isolated neutral He–Sr atom pair, lowest state identified, atoms colliding head-on, vs. initial relative kinetic energy by scalar-relativistic MP2 (remark: not checked against measurements) → closest-approach distance at 1 eV 2.013 Å, closest-approach distance at 3 eV 1.624 Å, closest-approach distance at 10 eV 1.271 Å, closest-approach distance at 30 eV 0.952 Å, closest-approach distance at 100 eV 0.647 Å, closest-approach distance at 300 eV 0.4363 Å
an isolated pair of neutral H and In atoms, lowest electronic state found, head-on collision, by centre-of-mass energy by scalar-relativistic r²SCAN (remark: not checked against measurements) → closest-approach distance at 1 eV 1.237 Å, closest-approach distance at 3 eV 1.149 Å, closest-approach distance at 10 eV 0.971 Å, closest-approach distance at 30 eV 0.753 Å, closest-approach distance at 100 eV 0.521 Å, closest-approach distance at 300 eV 0.3525 Å
isolated neutral Rb–Tl atom pair, lowest state identified, atoms colliding head-on, vs. initial relative kinetic energy by scalar-relativistic MP2 (remark: not checked against measurements) → closest-approach distance at 300 eV 0.976 Å, closest-approach distance at 1000 eV 0.724 Å, closest-approach distance at 3000 eV 0.525 Å
an isolated pair of neutral In and Ir atoms, lowest electronic state found, head-on collision, by centre-of-mass energy by scalar-relativistic ωB97M-V (remark: not checked against measurements; lacks spin-orbit coupling, which matters here) → closest-approach distance at 1 eV 1.990 Å, closest-approach distance at 3 eV 1.906 Å, closest-approach distance at 10 eV 1.738 Å, closest-approach distance at 30 eV 1.517 Å, closest-approach distance at 100 eV 1.245 Å